DFT results

## symmetric Σ7 (321)[-111] tilt grain boundary in NiAl (CsCl structure) decorated with P on Ni sites, 1.09 solute atoms per nm²
RPBE results
remark: not checked against measurements
energy of segregation from the same kind of site in bulk NiAl to the most stable site (negative if bound): -1.39 eV